Simulation summary

H-transfer step from adsorbed CNC(CH3)NC to the Ru(0001) surface, CNC(CH3)NC* → CNC(CH2)NC* + H*
functional: rev-vdW-DF2
remark: not checked against measurements
reaction energy with each species adsorbed separately: 0.04 eV